{"formula": "manganese diselenide", "sg": "Pa-3", "xc": "PBEsol", "lattice constant a [Å]": 5.792, "density [g/cm³]": 7.276, "mean distance to the nearest neighbour [Å]": 2.396}
{"formula": "Nb3WO8", "sg": "Immm", "case": "at 20 GPa", "xc": "PBEsol", "lattice constant a [Å]": 5.515, "lattice constant b [Å]": 6.835, "lattice constant c [Å]": 6.852, "density [g/cm³]": 7.593, "mean distance to the nearest neighbour [Å]": 1.949}